DFT results

1. zinc-blende InP in #216, substitutional As on the P site, neutral, 1e20 defects/cm³: PBEsol (partly with r2SCAN force constants) + T-matrix and Boltzmann transport (remark: the same calculation in r2SCAN missed its lab check) average inverse relaxation time for phonon-defect scattering at 0.5 THz 0.010 ns⁻¹, average inverse relaxation time for phonon-defect scattering at 1 THz 0.33 ns⁻¹, average inverse relaxation time for phonon-defect scattering at 1.5 THz 12 ns⁻¹, average inverse relaxation time for phonon-defect scattering at 2 THz 14 ns⁻¹, average inverse relaxation time for phonon-defect scattering at 3 THz 0.84 ns⁻¹
2. amorphous gallium zinc oxide with an atomic Ga:Zn ratio of 1:2, Ga atom (bonded to 4 O; 3.80 Å from the defect) (the lower in shift of 2 such) at an O vacancy holding one H (charge -1; as H on metal; the missing O was bonded to 4 Zn; nearest metals Zn at 1.6 Å, Zn at 1.8 Å, Zn at 1.9 Å, Zn at 2.1 Å and Zn at 2.9 Å): r²SCAN (remark: not checked against measurements; a learned potential made the glass; it may ionize in a larger cell; metals trap two of the electrons, and in HSE06 such forms are almost never as stable as charge +1; without the cell's charged background, about 0.2 eV higher per unit of positive charge; with the core hole its sign may differ) initial-state Ga 1s core-level binding energy shift relative to the Ga average in the defect-free film -0.78 eV, Ga 1s BE shift (initial state only, same atom, defective minus pristine) -0.18 eV
3. Hf0.5Zr0.5O2:Gd (Pca2₁, 6.25% cation-site substitution, 1.56% of O sites vacant for charge balance), (111) film at -1% biaxial strain, one quasi-random Hf15Zr15Gd2O63 cell, lowest unconstrained path found for polarization reversal in 32 formula units: HSE06 on r2SCAN+rVV10 geometries (remark: 4f levels left out) calculated band gap Eg (at the transition state) 5.22 eV
4. α-quartz SiO2 in P3221, interstitial H next to interstitial O, charge 0, spin 1/2, about C1 symmetry, nucleus: Si with 4 O at 1.60 to 1.64 Å, 2.68 Å from the atom with the most spin: HSE local spin population from Voronoi analysis -0.004 electrons, Ns↑ − Ns↓ in the atom's PAW sphere -0.001 electrons, p-orbital spin population in the atom's PAW sphere -0.002 electrons
5. bare W(110) versus amorphous Si3N4 with 4.3 NH2 and 4.3 NH per nm², initial uptake of tetrakis(dimethylamido)hafnium after the inhibitor 1,3-dimethylimidazol-2-ylidene (100 Pa; a full layer wherever it stays), precursor at 10 Pa: transition-state theory on optB88-vdW//r2SCAN+rVV10 (no better than guessing on published processes) (remark: r2SCAN+rVV10 missed its lab check on sticking probabilities; first steps on ideal surfaces, not a film's selectivity; one patch of a glass that a learned potential made; the slab has a lower form; this approach missed its lab check on selectivity; uptake on W(110) is rough) log10 of the uptake selectivity for W(110) over Si3N4 (ratio of rates) at 150 °C -18.5, log10 of the uptake selectivity for W(110) over Si3N4 (ratio of rates) at 250 °C -15.3, log10 of the uptake selectivity for W(110) over Si3N4 (ratio of rates) at 350 °C -12.9
6. amorphous oxide with a metal composition of In:Ga:Zn = 3:1:2, In atom (bonded to 5 O; 3.33 Å from the defect) at an O vacancy (charge +2; the missing O was bonded to 1 In, 1 Ga and 2 Zn; nearest metals Zn at 2.0 Å, Zn at 2.3 Å, In at 2.6 Å, Ga at 2.6 Å and In at 3.3 Å): r²SCAN (remark: not checked against measurements; a learned potential made the glass; without the cell's charged background, about 0.2 eV higher per unit of positive charge; with the core hole its sign may differ) initial-state In 1s core-level binding energy shift relative to the In average in the defect-free film 0.10 eV, In 1s BE shift (initial state only, same atom, defective minus pristine) 0.08 eV
7. interstitial F in amorphous Ga2O3, at a site where it rests at charge -1 as a fluoride ion, with F bonded to Ga at 1.95 Å, Ga at 1.98 Å, Fermi level at the conduction band minimum, against ½F2: r²SCAN (remark: a learned potential made the glass; not checked against measurements; one site in one model) formation energy of the defect in the -1 charge state -3.78 eV
8. AlMe3 adsorbed on β-Si3N4(0001) with 6.0 Cl and 6.0 NH per nm², coverage 0.67 per nm², intact: rev-vdW-DF2//r2SCAN+rVV10 (remark: not checked against measurements; counts from the monomer, though the vapour can be largely dimers; at best metastable, as a reacted form is lower in r2SCAN+rVV10) Ead (negative values indicate attraction to the surface) -0.35 eV